We ran r²SCAN+rVV10 on rescaled r²SCAN geometries on the I interstitial in TaN (tantalum nitride) [P-62m] (I takes a site of N and pushes that atom out, under 1 bar each of HI and H2, if no compound forms) (remark: not checked against measurements; the small cell strains the interstitial, raising its energy) and found that its log10 of the solubility in I atoms per host atom (100 °C) is -178.2, its log10 of the solubility in I atoms per host atom (400 °C) is -101.3 and its log10 of the solubility in I atoms per host atom (800 °C) is -65.6.
When the I interstitial in OsAl intermetallic [Pm-3m] (I takes a site of Al and pushes that atom out, under 1 bar of I2, if no compound forms) is calculated with PBEsol on rescaled r²SCAN geometries (remark: not checked against measurements; the lowest interstitial has a host atom off its site, which may take a high barrier to reach; the small cell strains the interstitial, raising its energy), the log10 of the solubility in I atoms per host atom (100 °C) is -135.4, the log10 of the solubility in I atoms per host atom (400 °C) is -77.0 and the log10 of the solubility in I atoms per host atom (800 °C) is -49.9.
We ran RPBE on rescaled r²SCAN geometries on interstitial I in TaC [Fm-3m] (I takes a site of C and pushes that atom out, under 1 bar each of HI and H2, if no compound forms) (remark: not checked against measurements; the small cell strains the interstitial, raising its energy) and found that its log10 of the solubility in I atoms per host atom (100 °C) is -195.8, its log10 of the solubility in I atoms per host atom (400 °C) is -110.8 and its log10 of the solubility in I atoms per host atom (800 °C) is -71.3.
We ran PBEsol on rescaled RPBE geometries on one iodine atom captured by a single vacancy in Ni (nickel) [Fm-3m] (ferromagnetic, vacancies in equilibrium, under 1 bar each of HI and H2, if no compound forms) (remark: not checked against measurements) and found that its log10 of the solubility in I atoms per host atom (100 °C) is -32.9, its log10 of the solubility in I atoms per host atom (400 °C) is -20.5 and its log10 of the solubility in I atoms per host atom (800 °C) is -14.7.